Benchmark for Cu3AsSe4 (I-42m)

Band gap: calculated: rev-vdW-DF2 0.00 eV; vdW-DF-C09 0.00 eV; revTPSS 0.00 eV; PBEsol 0.00 eV; r2SCAN 0.00 eV; WC 0.00 eV; v2-sregTM 0.00 eV; MS-B86bl 0.00 eV; r2SCAN+rVV10 0.00 eV; PBEsol+SOC 0.00 eV; PBE 0.00 eV; mBEEF 0.00 eV; LDA 0.00 eV; HSE06 0.00 eV | lab: 0.88 eV (298 K)
Longitudinal speed of sound: calculated: r2SCAN 4.29 km/s | lab: 3.5 km/s (298 K, ultrasound)
Density: calculated: HSEsol 5.8 g/cm³; r2SCAN 5.64 g/cm³; HSE06 5.57 g/cm³; r2SCAN+rVV10 5.72 g/cm³; LDA 5.912 g/cm³; PBE 5.427 g/cm³; PBEsol 5.732 g/cm³ | lab: 5.61 g/cm³; 5.74 g/cm³ (298 K, pycnometric)